Calculated properties

crystal; space group; case; method; remark; result
HZO (HfZrO4); Pc; Al_Hf center, polar orthorhombic phase, Hf and Zr in alternate (001) planes, charge +1, spin 1, about C1 symmetry, nucleus: Hf with 7 O at 2.02 to 2.23 Å, 3.73 Å from the atom with the most spin; HSE06; a lower, rearranged state exists; "net spin within the atom's Voronoi cell -0.018 electrons; s-projected spin magnetization within the atom's PAW sphere -0.001 electrons; p-orbital spin population in the atom's PAW sphere -0.001 electrons; integrated d spin density inside the atomic PAW sphere -0.017 electrons"
silicon (Si); -; V_Si–Al_Si complex, charge -2, spin 1/2, about C2h symmetry, nucleus: Si with 4 Si at 2.34 to 2.37 Å, 2.36 Å from the atom with the most spin, mean of 4 alike; HSE06; the isotropic part lacks core polarization; "isotropic part of the ²⁹Si hyperfine tensor -3.15 MHz; ²⁹Si anisotropic hyperfine parameter b (with A∥ = a + 2b) -2.72 MHz"
ε-NiIn; P6/mmm; r2SCAN structure; HSE06 + Boltzmann transport with a constant mean free path; not checked against measurements; "transverse orbital magnetoresistance ratio averaged over three axes for field times mean free path of 100 T nm 0.84 %; transverse orbital magnetoresistance ratio averaged over three axes for field times mean free path of 1000 T nm 22 %; orbital LMR at B × MFP = 100 T nm (mean of three axes) 0.42 %; orbital LMR at B × MFP = 1000 T nm (mean of three axes) 11 %"
the product complex of the gas-phase ligand exchange MoCl5 + AlI3 → MoCl4I + AlClI2; -; doublet; PW6B95-D3(BJ)//ωB97X-D3(BJ); not checked against measurements; H − H(separated reactants) at 298 K -127.4 kJ/mol
lithium niobate (LiNbO3); R3c; LiNbO3 structure, sheared on the (0001) plane in the [1-100] direction, all other stresses zero; HSE06 on r2SCAN geometries; the same calculation in r2SCAN missed its lab check; ideal shear strength τ_max (estimated at the strain where the r2SCAN stress peaks) 5.09 GPa
Si dangling bond back-bonded to three O atoms near the interface of SiO2 on Si0.75Ge0.25(110) strained to Si; -; 4.3 Å into the amorphous SiO2 from interface 2, total charge 0, reaction: Si• + H2 → Si-H + H; LC-ωPBE; "one path at one site in one model; the reactants have a lower arrangement; the same calculation in HSE06 missed its lab check"; initial-state energy on the reaction path, measured from the bare neutral dangling bond and isolated H2 0.38 eV
bare Ru(0001); -; "C atom (bonded to 2 H, O and C; one of 4 alike) of intact adsorbed Si(OEt)4, coverage 0.99 per nm²"; r2SCAN+rVV10; -; "smallest bonded C–H distance 1.09 angstrom; longest C-H bond distance 1.10 angstrom; r(C-O) 1.46 angstrom; r(C-C) 1.50 angstrom; z − z(top heavy atom of the adsorbate-free surface) 3.1 angstrom"
SiH3(NMe2) adsorbed on amorphous SiO2 with 4.1 Si-CH3 per nm²; -; molecularly adsorbed at 0.69 per nm²; r2SCAN+rVV10; one small patch, and a learned potential made the glass; "surface preparation energy (distortion to the adsorption geometry) 0.01 eV; E(adsorbate in adsorbed geometry) − E(relaxed free adsorbate) 0.01 eV; interaction energy (E_int) of the distorted fragments, adsorbate and surface -0.52 eV; non-local van der Waals contribution to the adsorption energy -0.33 eV"